Simulation summary

compound  symmetry  theory  largest atomic moment [μB]  magnetisation [T]  lead of parallel spins over the best other order [meV per magnetic atom]
CoCrO(AsO$_{4}$)  C2/c  r²SCAN  2.56  0.00  -22